Calculated properties

Crystal	Symmetry	System	Method	Remark	Result
molybdenum (Mo)	Im-3m, cubic	under [111] uniaxial tensile stress	r2SCAN meta-GGA	past the first instability in r2SCAN	minimum phonon frequency over q-points commensurate with a small supercell at a tensile strain of 22.5% (excluding acoustic modes at Γ, imaginary given as negative) -0.60 THz
zinc-blende ZnS(110), with one H2S for each top Zn, a third of them split into SH and H	-	surface S atom (bonded to 2 H and Zn; donating 2 H bonds to S; 0.1 Å below the surface's top heavy atom; one of 4 alike)	r2SCAN ΔSCF on r2SCAN+rVV10 geometries	its lab check passed, but had no case like this; the surface is metastable, as it has a lower form	S 2p3/2 BE (vs. E_vac, one-point calibration to experiment) 168.48 eV; S 2p3/2 BE shift from the substrate signal 2.11 eV; S 2p3/2 core-level shift excluding final-state screening, relative to the same line of the substrate 1.22 eV; relaxation contribution to the S 2p3/2 chemical shift with respect to the substrate peak 0.89 eV
amorphous SiO2 with 4.1 OH/nm²	-	reaction O-H* + MoO2Cl2 → O-MoO2Cl* + HCl at a full inhibitor layer of hexamethyldisilazane (bound by SiMe3(NHSiMe3) + H* → SiC3H9* + SiC3H11N; 2.8 per nm²), less one molecule per cell,, slab cell with a surface area of 1.45 nm²	r2SCAN+rVV10	not checked against measurements; one patch of a glass that a learned potential made; the slab has a lower form	apparent barrier (transition state vs. separated reactants) 0.22 eV; activation energy Ea referenced to the adsorbed state 0.75 eV; energy of the adsorbed products relative to the separated reactants -0.29 eV; reaction energy including product desorption, relative to the separated reactants 0.15 eV
CHNH/Rh(111) adsorption system	-	-	rev-vdW-DF2	this method missed its lab check	reaction energy to form it from the gases CH4, NH3 and H2 0.96 eV